When BaGe₃Te₂Se₂ (space group Pm) is calculated with HSE06 (remark: doubtful: it includes the strain energy of another functional's geometry), the energy of mixing from BaGe3Se4 and BaGe3Te4 in the Pm structure is -12.69 meV/atom.